DFT results

Formula, Space group, Case, Functional, Remark, E_surf [J m-2]
Mg4La2PtAg, Amm2, "(110) surface, thickness t = 5.8 Å", SCAN+rVV10, doubtful: it includes the strain energy of another functional's geometry, 1.23
ordered Ga0.8Al0.2As, Imm2, "(100) surface, thickness t = 4.0 Å", MACE-MPA-0 (machine-learned potential), -, 0.55
MgSc3Au2, P4/mmm, "(101) surface, 13.0 Å film", MS-B86bl, doubtful: it includes the strain energy of another functional's geometry, 1.35
Fe2Ni7, P-31m, "(0001) surface, thickness t = 18.1 Å", HSE06, doubtful: it includes the strain energy of another functional's geometry, 1.67
LaTaN2O, P2_1/m, "(010) surface, thickness t = 3.9 Å", r2SCAN, -, 0.92
BaPdAgZn, R3m, "(11-20) surface, 6.7 Å film", r2SCAN+D3(BJ)-ATM, -, 0.87
Ba2SrMg, P4mm, "(110) surface, 9.0 Å film", PBEsol, -, 0.40
cotunnite HfO2, Pnma, "(010) surface, 8.2 Å film", SevenNet-0 (machine-learned potential), -, 1.13
Zr2Ti2N3, C2/m, "(001) surface, 10.2 Å film", PET-OMAD-S (machine-learned potential), -, 1.96
Na2Li2CaBi2, R-3m, "(11-20) surface, 4.9 Å film", PET-OMat-S (machine-learned potential), -, 0.41
dhcp FeH, P6_3/mmc, "(11-20) surface, thickness t = 3.9 Å", MACE-MPA-0 (machine-learned potential), -, 2.20
B2NP, R3m, "(11-20) surface, thickness t = 5.8 Å", PBEsol, -, -0.17
Hf6CuAs2, P-62m, "(10-10) surface, thickness t = 19.0 Å", PET-OMat-S (machine-learned potential), -, 1.60
Au2Ag, Cmcm, "(100) surface, thickness t = 6.1 Å", EAM (force field), -, 1.02
Ag8Cu, C2/m, "(100) surface, 8.7 Å film", vdW-DF3-opt2, doubtful: it includes the strain energy of another functional's geometry, 1.19
Zr5C2N3, I4/mmm, "(110) surface, 4.6 Å film", r2SCAN+rVV10, -, 1.94
Mn2ZnGa, Fm-3m, "(110) surface, thickness t = 4.1 Å", PBEsol, doubtful: this method may have relaxed the cell to another structure than the given one, 1.70
Y3Au4Ga2, C2/m, "(001) surface, thickness t = 7.7 Å", r2SCAN, -, 1.09
ZrInAl2, I-4m2, "(100) surface, thickness t = 4.0 Å", PET-MAD-S 1.6 (machine-learned potential), -, 1.53
NbPdSi, Pnma, "(010) surface, 5.6 Å film", HSE12s, doubtful: it includes the strain energy of another functional's geometry, 2.52
Rb2TeO2F4, C2/m, "(110) surface, thickness t = 15.6 Å", PBEsol, -, 0.17
trigonal Te, -, "(0001) surface, thickness t = 15.9 Å", WC, doubtful: it includes the strain energy of another functional's geometry, 0.48
Ti2Ir3Sn2, R3m, "(11-20) surface, thickness t = 4.4 Å", optB88-vdW, doubtful: it includes the strain energy of another functional's geometry, 1.39
Ti2Fe3Pt4, C2/m, "(001) surface, thickness t = 15.3 Å", r2SCAN, doubtful, 2.27
Sc4Zn3Al, R-3m, "(11-20) surface, 9.4 Å film", HSE12, doubtful: it includes the strain energy of another functional's geometry, 1.51
ordered KPbAs0.5Sb0.5, P3m1, "(11-20) surface, thickness t = 6.6 Å", MACE-MPA-0 (machine-learned potential), -, 0.30
Nb2W2Mo3, C2/m, "(001) surface, 21.1 Å film", PBEsol, -, 3.63
Sc2HfZn6, P6/mmm, "(10-10) surface, thickness t = 6.4 Å", r2SCAN, -, 1.66
La6SbBi5, C2/m, "(010) surface, thickness t = 6.9 Å", PET-OMat-S (machine-learned potential), -, 0.83
ScGeTaO6, P4_2nm, "(100) surface, thickness t = 7.0 Å", r2SCAN, -, 1.22
Na3BrI2, Immm, "(100) surface, 11.0 Å film", rVV10, doubtful: it includes the strain energy of another functional's geometry, 0.34
CaLaPd4Ga2, P-6m2, "(11-20) surface, 4.4 Å film", TM, doubtful: it includes the strain energy of another functional's geometry, 1.28